compound	system	functional	remark	lower end of the Si–Si bond-length range [Å]	maximum bond distance r_max(Si–Si) [Å]	substrate–adsorbate bond distance d(Si–F) [Å]
p(2×2) asymmetric-dimer reconstruction of clean Si(100)	surface Si atom (bonded to 3 Si, and to F of the adsorbate; 0.3 Å below the adsorbate-free surface's top heavy atom; one of 2 alike) beside reacted octafluorocyclobutane (split into C4F6 (with no bond to the surface) and 2 × F (on Si)), θ = 0.85 nm⁻²	r²SCAN+rVV10	other products may be lower	2.35	2.41	1.61